First-principles data

| formula | symmetry | theory | V/N [Å³/atom] |
|---|---|---|---|
| monoclinic SnNb$_2$O$_7$ | Cc, #9 | r2SCAN+rVV10 | 12.0 |